Simulation summary

Within HSE06, CaAl₂As₂ (R-3m) is found to have a theoretical direct band gap of 1.594 eV.